We ran RPBE//r2SCAN+rVV10 on the reaction H2O(g) → O(surface) + H2(g) on Ge(110) with a full H monolayer, one per outermost Ge, plus 8.8 adsorbed O per nm² (periodic surface cell, 1.36 nm² in area) (remark: r2SCAN+rVV10 missed its lab check on metals) and found that its average ΔE of reaction over the coverage range from zero to the present coverage is -0.04 eV.

When interstitial hydrogen in amorphous indium tungsten oxide (In:W = 14:1) (simulation cell of 156 atoms, sample ID 4) is calculated with HISS (remark: a learned potential made the glass; the activation energy is too high, to judge by measurements on In-Ga-Zn oxides), the minimax barrier for long-range diffusion starting at the lowest-energy site, charge state +1 is 1.19 eV.

When interstitial Ta in beta-Si3N4 in P63/m (net spin 0 μB at charge -1 and 1 μB at charge -2, in a metastable form at charge -1) is calculated with DFT (r2SCAN) (remark: one charge is never the lowest (negative U); a lower electronic state was found; the same atoms are lower as another defect; such values missed their lab check), the PL FWHM (0 K, electron capture, initial charge -1) is 0.48 eV and the spectral width of the emission at T = 0 K (h⁺ capture, initial q = -2) is 0.49 eV.

We ran r2SCAN+rVV10 on r2SCAN geometries on the recoil ejection of Hf from the surface of reconstructed clean m-HfO2(001) surface, subsequently with S substituted for O at 8.5 nm⁻² (Hf kicked along the outward surface normal, bonded by 2 Hf-O and 4 Hf-S bonds, 1.38 Å beneath the topmost atom, 1.06 nm² supercell, T = 0 K) (remark: not checked against measurements) and found that its neutral Hf removal energy at frozen geometry is 18.34 eV.

When interstitial Li in NbN in P-6m2 is calculated with optB86b-vdW on r2SCAN geometries (remark: not checked against measurements), the E_sol(Li) vs. bulk Li is 2.61 eV.

When subsurface interstitial N beneath the Mo/Si-terminated tetragonal MoSi2(110) surface (N coverage of 1.9 atoms/nm², most favorable site at most 2.15 Å beneath the surface) is calculated with rev-vdW-DF2 (remark: a host atom moved far off its site), the smallest of the three nitrogen vibration frequencies in the rigid-lattice approximation is 222 1/cm, the intermediate frequency among the three frozen-host vibrational modes of the nitrogen atom is 294 1/cm and the largest of the three nitrogen vibration frequencies in the rigid-lattice approximation is 645 1/cm.

When a C atom (in C5H7O2; bonded to H and 2 C) of reacted acetylacetone (enol) (split into C5H7O2 (on Zn) and H (on O)) on wurtzite ZnO(10-10) fluorinated to 11.9 F/nm² (at a coverage of 0.75/nm²) is calculated with PBEsol ΔSCF on r2SCAN+rVV10 geometries (remark: its lab check passed, but had no case like this; the surface is metastable, as it has a lower form; other products may be lower), the C 1s BE (vs. E_vac of the adsorbate-free surface, one-point calibration to experiment) is 290.39 eV.

We ran optB88-vdW//rev-vdW-DF2 on the reaction Rh(acac)(cod)* + H* → Rh(cod)* + Hacac* on Rh(211) (Hacac: acetylacetone (enol), acac: acetylacetonate, cod: 1,5-cyclooctadiene) (remark: the same calculation in rev-vdW-DF2 missed its lab check; a lower path, on which other bonds change too, may exist; the barrier may be far too high, as the path may not begin at the reactant's lowest pose; only an estimate, as no saddle converged) and found that its transition-state energy relative to the separately adsorbed reactants is 0.85 eV.

We ran DFT (r2SCAN) on an O atom (bonded to 4 Zn; 3.22 Å from the defect) at interstitial H (charge +1; as a hydroxyl; nearest metals Zn at 2.4 Å, Zn at 2.5 Å, Zn at 2.7 Å, In at 2.8 Å and Zn at 3.0 Å) in In-Zn-O in the amorphous phase (In:Zn at. ratio 1:3) (remark: not checked against measurements; a learned potential made the glass; without the cell's charged background, about 0.2 eV higher per unit of positive charge; with the core hole its sign may differ) and found that its initial-state contribution to the O 1s binding energy shift from the average over O atoms in the defect-free film is 0.03 eV and its initial-state O 1s core-level binding energy shift relative to the same atom in the defect-free structure is 0.06 eV.

We ran LAK on r2SCAN geometries on an O atom (bonded to 2 In and 1 Ga; 3.93 Å from the defect) at interstitial H (charge -1; as H on metal; nearest metals In at 1.8 Å, Ga at 2.9 Å, Ga at 3.0 Å, Ga at 3.2 Å and Ga at 3.3 Å) in amorphous In-Ga oxide (In:Ga = 1:1) (remark: such values missed their lab check; a learned potential made the glass; usually not the lowest form at this charge) and found that its ¹⁷O QCC (C_Q) is 2.63 MHz.

We ran HISS on an O dangling bond (backed by three Hf) with Cl in place of the O near the interface of amorphous HfO2 on monolayer WS2 (1.9 Å into the amorphous HfO2 from interface 1) (remark: one site in one model; shallow levels aren't counted) and found that its equilibrium defect charge for any Fermi-level position within the band gap of monolayer WS2 is 0.00 e.

When CCHCH2CHC(a) → CCHCHCHC(a) + H(a) on the Pt(111) facet is calculated with r2SCAN+rVV10//rev-vdW-DF2 (remark: the same calculation in rev-vdW-DF2 missed its lab check), the energy barrier for the surface reaction from the adsorbed initial state is 1.22 eV.